First-principles data

As on Ga's site at the Ga core of the Frank partial of vacancy type in cubic gallium(III) arsenide (space group No. 216) (b = 1/3⟨111⟩, line direction ⟨110⟩, stacking fault on (111), lowest-energy core structure found, one defect per 16.0 Å of dislocation line) was studied in HSE06 on r²SCAN geometries (remark: not checked against measurements), where its equilibrium charge state q at the dislocation core for E$_{F}$ = E$_{VBM}$ + E$_{g}$/2 equals 0.00 e, its thermodynamically stable defect charge state in bulk, midgap Fermi level equals 1 e, its charge transition level ε(+2/0) at the dislocation core, relative to the bulk VBM equals 0.31 eV, its charge transition level ε(0/-2) at the dislocation core, relative to the bulk VBM equals 0.78 eV, its ε(+2/+1) − E$_{VBM}$ in the bulk equals 0.50 eV and its ε(+1/0) − E$_{VBM}$ in the bulk equals 0.86 eV.
The reaction HCl(g) → HCl(surface, split or whole) on amorphous SiO$_{2}$ with free OH (rearranged, 4.1 HCl adsorbed per nm²) (1.45 nm² supercell) was studied in rev-vdW-DF2//r²SCAN+rVV10 (remark: not checked against measurements; a rebuilt layer, which a real surface needn't reach; its edge-sharing tetrahedra may be unusually reactive; one patch of a glass that a learned potential made), where its mean differential reaction energy over the range from zero to this coverage equals -0.80 eV and its average reaction energy from 2.8 per nm² to this coverage equals -0.44 eV.
Within optB88-vdW//rev-vdW-DF2, the surface reaction CHCCHCC_ads → CCCHCC_ads + H_ads on NiAl(110), Al/Ni termination (remark: the same calculation in rev-vdW-DF2 missed its lab check) is found to have a transition-state energy relative to the adsorbed reactant of 1.07 eV.
Within r²SCAN, P21/m AuAl(010) with one adsorbed Cl atom per cell (160 Å² surface cell, cell with β = 92°) is found to have a mean Al-Cl nearest-neighbour distance for bonds between added atoms and the substrate of 2.14 Å.
Al(iPr-amd)(CH3)2 adsorbed on Al-terminated θ-CuAl2(001) (iPr-amd: N,N'-diisopropylacetamidinate) was studied in optB88-vdW//rev-vdW-DF2 (remark: the same calculation in rev-vdW-DF2 missed its lab check), where its surface binding energy of the adsorbate, E$_{b}$ (negative if bound) equals -1.17 eV and its E$_{f}$ (vs. Al(s), CH$_{4}$(g), NH$_{3}$(g), H$_{2}$(g)) equals 5.19 eV.
Within ωB97M-V//ωB97X-D3(BJ), MnCl(CO)$_{2}$⁻(g) → MnCl(CO)⁻(g) + CO(g) (remark: not checked against measurements; a ground state's spin is unsure; spin-contaminated) is found to have a dissociation energy (T = 0 K) of 1.09 eV.
Within optB88-vdW//r²SCAN+rVV10, the reaction Hf(NMe2)4 → Hf(NMe2)3* + NMe2* (Hf(NMe2)4 = tetrakis(dimethylamido)hafnium) on amorphous InGaZnO4 with 6.9 OH per nm² (1.16 nm² cell) (remark: r2SCAN+rVV10 missed its lab check on barriers; crowded by its periodic images; one patch of a glass that a learned potential made; the saddle may be that of another motion; the slab has a lower form) is found to have a transition-state level, with the zero of energy at the separated reactants of -1.93 eV.
Within r²SCAN, a Si atom (bonded to 4 O at 1.59 to 1.67 Å; 5.4 Å into the amorphous SiO2 from the electrode's outer plane) in a stack of TaN(001)/a-SiO$_{2}$/TaN(001) (+4.0 O/nm²) (remark: one small model of the interface) is found to have a q$_{Bader}$(Si) in the ground state of 3.32 e and a core-hole-induced increase in on-site electron occupation for bands within about 1 eV of E$_{F}$ of 0.02.
Within HSE06, a N antisite on the Ga site (NGa) in wurtzite gallium(III) nitride (charge +1, spin 1/2, about C3v symmetry, nucleus: N with 1 N at 1.45 Å and 3 Ga at 2.04 to 2.14 Å, 1.45 Å from the atom with the most spin, mean of 3 alike) is found to have a smallest-magnitude principal value of the ¹⁴N hyperfine tensor of -1.18 MHz, a ¹⁴N A-tensor eigenvalue of intermediate magnitude of -1.86 MHz, a ¹⁴N hyperfine A-tensor eigenvalue with the largest absolute value of 8.34 MHz and a core-polarization contribution to the ¹⁴N isotropic hyperfine coupling constant of -2.04 MHz.
TiSi2 (space group Fddd) (C54 structure, axes b < a < c, in tension along [101], other stresses relaxed) was studied in PBEsol, where its true tensile stress σ at ε = 1% equals 2.12 GPa, its true tensile stress σ at ε = 2.5% equals 5.24 GPa, its true tensile stress σ at ε = 5% equals 10.2 GPa, its true tensile stress σ at ε = 7.5% equals 14.7 GPa, its true tensile stress σ at ε = 10% equals 18.4 GPa and its true tensile stress σ at ε = 12.5% equals 21.1 GPa.
Within LAK on r²SCAN geometries, an O atom (bonded to 1 In and 3 Zn; 3.25 Å from the defect) at an O vacancy holding two H (charge +2; as one H on metal and a hydroxyl; the missing O was bonded to 4 Zn; nearest metals Zn at 2.0 Å, Zn at 2.3 Å, Zn at 2.3 Å, Zn at 2.3 Å and Zn at 3.5 Å) in amorphous mixed oxide of indium, gallium and zinc in the atomic proportions 1:1:4 (remark: such values missed their lab check; a learned potential made the glass) is found to have a ¹⁷O quadrupole coupling C_Q (eQV_zz/h) of 1.63 MHz.
Within r²SCAN+rVV10, the reaction O-H* + MoOF4 → O-MoOF3* + HF at a full inhibitor layer of aniline (bound by aniline + OH* → C6H6N* + H2O; 4.5 per nm²), less one molecule per cell, on a-Al$_{2}$O$_{3}$ slab with 7.2 surface OH per nm² (surface cell area 1.11 nm²) (remark: one patch of a glass that a learned potential made; the slab has a lower form) is found to have a H–F distance of the forming or breaking bond in the activated complex of 1.13 Å, a Mo–O distance of the forming or breaking bond in the activated complex of 2.38 Å, an O–H distance of the forming or breaking bond in the activated complex of 1.26 Å and a Mo–F distance of the forming or breaking bond in the activated complex of 2.18 Å.
Within rev-vdW-DF2, the band of the antisymmetric N-H stretch of weakly hydrogen-bonded NH2 bonded to Si (mixed with the symmetric N-H stretch of hydrogen-bonded NH2 bonded to Si; one mode per cell) on amorphous Si$_{3}$N$_{4}$ with surface NH$_{2}$ (4.3 nm⁻²) and NH (4.3 nm⁻²) (1.2 nm² surface cell) (remark: not checked against measurements; one small patch, and a learned potential made the glass) is found to have a per-cell infrared absorption intensity for light polarized normal to the surface of 2.8 km/mol.
Within rev-vdW-DF2, the reaction 1/2 [IrCl3]2(g) + 1/2 SiH3CH3(g) → Ir(s) + 1/2 SiCl3CH3(g) + 3/2 HCl(g) (remark: this method missed its lab check, putting depositions too far uphill) is found to have a ΔE$_{el}$ for the reaction of -3.22 eV, a reaction free energy ΔG(T = 200 °C, p$_{i}$ = 1 bar for each gas) of -3.81 eV, a reaction free energy ΔG(T = 300 °C, p$_{i}$ = 1 bar for each gas) of -3.93 eV and a reaction free energy ΔG(T = 400 °C, p$_{i}$ = 1 bar for each gas) of -4.04 eV.
an isolated neutral Nb–Te atom pair (lowest-lying state found, central collision (b = 0), energy in the centre-of-mass frame) was studied in scalar-relativistic CCSD(T) (remark: not checked against measurements), where its classical turning point at 1 eV equals 1.957 Å, its classical turning point at 3 eV equals 1.893 Å, its classical turning point at 10 eV equals 1.746 Å, its classical turning point at 30 eV equals 1.533 Å, its classical turning point at 100 eV equals 1.236 Å and its classical turning point at 300 eV equals 0.960 Å.
Pca2₁ ZrO$_{2}$ with 3.12% Ba on cation sites, compensated by vacancies on 1.56% of O sites ((111)-oriented film at -1% biaxial strain, single Zr$_{31}$BaO$_{63}$ special quasirandom structure) was studied in r²SCAN+rVV10, where its Q$_{Bader}$(Ba), mean equals 1.53 e, its Q$_{Bader}$(Zr), mean equals 2.68 e and its Q$_{Bader}$(O), mean equals -1.34 e.
interstitial N at the coincidence interface of Al-terminated θ-CuAl2(001) with TiN(001) (Γ = 1/0.72 atoms/nm², 1:4 interface supercell, twisted by 0°, TiN lattice strained 0.3% and 0.3%) was studied in RPBE (remark: the same calculation in r2SCAN missed its lab check; an idealized interface, with no sites tried inside the TiN), where its Rice-Wang change in work of separation per solute atom, solute on the CuAl$_{2}$ fracture surface (negative if embrittling) equals -0.18 eV.
Within r²SCAN+rVV10, a surface Al atom (bonded to 7 Al, and to Cl and Hf of the adsorbate; 0.3 Å above the adsorbate-free surface's top heavy atom) beside intact adsorbed HfCl4 on bare Al(111) (coverage 0.91 per nm²) is found to have a minimum bond distance r$_{min}$(Al–Al) of 2.82 Å, a longest Al-Al bond distance of 3.02 Å, an Al(surface)-Cl(adsorbate) bond distance of 2.38 Å and an Al(surface)-Hf(adsorbate) bond distance of 3.23 Å.
amorphous W39Si23N38 (without spin, neighbours within 0.45 Å of the summed covalent radii) was studied in r²SCAN (remark: a learned potential made the glass), where its average number of Si neighbors per W atom equals 2.53 and its average number of W neighbors around W equals 7.44.
Within CCSD(T)//ωB97X-D3(BJ), gaseous TeO3 (name: tellurium trioxide) (remark: not checked against measurements) is found to have a vertical ionisation energy (VIE) of 12.44 eV, a vertical electron affinity EA_v of 2.37 eV and an anion vertical electron detachment energy (VEDE) of 4.48 eV.
Within rev-vdW-DF2, Al(CH$_{3}$)$_{2}$F(a) → Al(CH$_{3}$)F(a) + CH$_{3}$(a) on the ruthenium (0001) surface (remark: this method missed its lab check; no saddle, as the path falls straight to the products; a reactant or product has no intact minimum) is found to have a peak energy of the proposed reaction pathway with respect to the gaseous reactant of -2.10 eV.
Substitutional Ni on the Si site (NiSi) in 4H-silicon carbide (space group No. 186) (4H, Si(h) site, charge state -1, 3 unpaired electrons) was studied in r²SCAN, where its Ni–C distance to the 4 nearest C neighbors equals 1.98 Å and its longitudinal force constant Φ$_{L}$(Ni–C) for the 4 C atoms nearest to Ni equals 6.7 eV/Å².
O vacancy decorated with 2 F atoms near the amorphous SiO$_{2}$/amorphous InGaZnO$_{4}$ interface (d$_{int}$ = 1.2 Å (in a-InGaZnO$_{4}$, from interface #2)) was studied in HSE06 (remark: one site in one model; not checked against measurements), where its binding energy (positive if bound) relative to 2 separate atoms of interstitial F 5.1 Å into the amorphous InGaZnO$_{4}$, Fermi level at the CBM of amorphous InGaZnO$_{4}$ equals 2.26 eV.
Within optB88-vdW//rev-vdW-DF2, the surface reaction CHC(ads) + O(ads) → C2(ads) + OH(ads) on Co(0001) (remark: the same calculation in rev-vdW-DF2 missed its lab check) is found to have an activation energy relative to the separately adsorbed reactants of 1.58 eV.